Computed values

diamond cubic Si in Fd-3m, Cl on Si's site, charge 0, spin 1/2, about C1 symmetry, nucleus: Si with 3 Si at 2.30 to 2.31 Å, 4.35 Å from the atom with the most spin by DD-PBE0 on HSE06 geometries (remark: may be spin-contaminated) → net spin on the atom (in its Voronoi cell) 0.338 electrons
tetragonal STO in I4/mcm, Mo_Ti, spin state with total moment 2 μB for defect charge 0 and 3 μB for defect charge -1 by r²SCAN (remark: depends on the cell's size; may include a distortion of the host itself; this method missed its lab check) → transition level above valence band (0/-1) 2.18 eV, transition level below conduction band (0/-1) 0.13 eV
amorphous In-Ga-Zn-O (In:Ga:Zn = 2:3:1), O atom (neighbours Zn at 1.91 Å (which has 3 O), In at 2.09 Å (5 O), In at 2.10 Å (6 O); 3.07 Å from the defect) at an O vacancy with one H 3.0 Å away (charge -1; as H on metal; the missing O was bonded to 2 Ga and 1 Zn; the metals nearest to the vacant site are Zn at 1.8 Å, In at 2.0 Å, In at 2.5 Å, Ga at 3.3 Å and Ga at 3.5 Å) by LAK on r²SCAN geometries (remark: such values missed their lab check; a learned potential made the glass; metals trap two of the electrons, and in HSE06 such forms are almost never as stable as charge +1; includes a lasting rearrangement of the glass) → quadrupole coupling C_Q of ¹⁷O 4.09 MHz, field-gradient asymmetry η 0.73
α-aluminum oxide, (Hf_Al + N_O) complex, charge -1, spin 1/2, about C1 symmetry, nucleus: Al with 6 O at 1.81 to 1.99 Å, 3.58 Å from the atom with the most spin by HSE (remark: the isotropic part lacks core polarization) → principal ²⁷Al hyperfine value (smallest in size) 17.8 MHz, principal ²⁷Al hyperfine value (middle in size) 18.1 MHz, principal ²⁷Al hyperfine value (largest in size) 20.3 MHz
HfO2/SiO2 on Si0.75Ge0.25(001) strained to Si, O atom (bonded to 3 Si at 1.77 to 1.89 Å; 2.3 Å from the defect's centre; 1.9 Å into the amorphous SiO2 from the Si0.75Ge0.25/SiO2 interface at the channel's upper face) at a Si dangling bond (backed by one Ge, one O and one Si) with added S (charge +1; at the Si0.75Ge0.25/SiO2 interface at the channel's upper face) in a stack by HSE06 ΔSCF (remark: atoms' shifts narrowly missed their lab check; one small model of the interface; the alloy is an ordered stand-in; the defect has rebonded away from its first site) → core-level O 1s binding-energy shift (relative to the same atom without the defect) 1.73 eV
BaTiO3 (perovskite, 8 f.u. cell, 1 Cd in place of Ba), stress-free, space group Cm, pseudocubic axes a ≤ b ≤ c by r²SCAN+rVV10 (remark: not checked against measurements; functionals give different space groups; the cell is polar, so this may be a frozen ferroelectric's response; includes local shifts around the defects) → ionic polarization from formal charges 28.3 μC/cm²
trigonal Nb2N (diniobium nitride) in P-31m, Cd_i diffusion by r²SCAN (remark: not checked against measurements) → migration barrier (within the (001) plane) 1.62 eV, upper bound on the migration barrier (in all three dimensions) 3.07 eV, solution energy at the highest saddle (against bulk Cd) 8.94 eV
cubic RuAl (ruthenium aluminide) in Pm-3m, vacancy-assisted Re migration, initial Re substitution on the Ru sublattice with an Ru vacancy, most stable pair places Re on an Al site, chemical-potential bounds set by the pure elements or zero vacancy formation energy, no other compounds considered by r²SCAN (remark: this method missed its lab check; an upper bound; diffusion in real samples may be far faster) → activation energy of diffusion with equilibrium vacancies (Ru-rich) 3.84 eV, activation energy of diffusion with equilibrium vacancies (Al-rich) 2.42 eV